MN15-L gives 2H-niobium diselenide in P63/mmc, hexagonal a DOS within ~0.4 eV of EF of 0.713 states/eV per atom.

HISS predicts that a (1 1 0) slab of Pd5Ge in C2/m, monoclinic (d_slab = 8.9 Å) has a DOS within ~0.2 eV of EF of 0.321 states/eV per atom.

HSE06 hybrid DFT predicts that a neutral Sn vacancy (5-fold site) in Ca2Pt4ZnSn3 in P-4m2 (30-atom cell, from the pure elements) (remark: doubtful: it includes the strain energy of another functional's geometry) has a formation energy E_f of 1.9 eV.

PET-MAD-S 1.6 (machine-learned potential) gives Pd4AlGaS6 in P1, triclinic a volume of 19 Å^3/atom.